{"compound": "monoclinic Cu2GeS3", "method": "r2SCAN+rVV10", "shear elastic modulus [GPa]": 37, "Young's modulus (Y) [GPa]": 97}
{"compound": "Nb4GaC2", "space_group": "P6_3/mmc", "method": "PBEsol", "shear elastic modulus [GPa]": 109, "Young's modulus (Y) [GPa]": 279}
{"compound": "KAgO", "space_group": "I4/mmm", "method": "r2SCAN", "shear elastic modulus [GPa]": 14, "Young's modulus (Y) [GPa]": 37}
{"compound": "CaCu3Sn4O12", "space_group": "Im-3", "method": "r2SCAN+U", "shear elastic modulus [GPa]": 97, "Young's modulus (Y) [GPa]": 250}
{"compound": "Pt3Te2", "space_group": "R32", "method": "r2SCAN", "shear elastic modulus [GPa]": 38, "Young's modulus (Y) [GPa]": 102}
{"compound": "CO2", "space_group": "Cmce", "experiment": "CO2 (solid, Pa-3): Young's modulus = 13.12 GPa (80 K)", "method": "r2SCAN+rVV10", "shear elastic modulus [GPa]": 6, "Young's modulus (Y) [GPa]": 15}
{"compound": "TiSnSb", "space_group": "Fddd", "method": "r2SCAN+rVV10", "shear elastic modulus [GPa]": 56, "Young's modulus (Y) [GPa]": 141}
{"compound": "PuIr3B2", "space_group": "P6/mmm", "method": "r2SCAN", "shear elastic modulus [GPa]": 145, "Young's modulus (Y) [GPa]": 368}
{"compound": "ordered Hg0.25Zn0.75Se", "space_group": "P-43m", "method": "LDA", "shear elastic modulus [GPa]": 25, "Young's modulus (Y) [GPa]": 68}
{"compound": "La2InSb", "space_group": "Cmcm", "method": "r2SCAN", "shear elastic modulus [GPa]": 27, "Young's modulus (Y) [GPa]": 68}
{"compound": "Cu16Zn7FeSn8Se24S8", "space_group": "P1", "method": "r2SCAN", "shear elastic modulus [GPa]": 28, "Young's modulus (Y) [GPa]": 73}
{"compound": "Sc4GeTe3", "space_group": "Cmmm", "method": "r2SCAN+rVV10", "shear elastic modulus [GPa]": 44, "Young's modulus (Y) [GPa]": 110}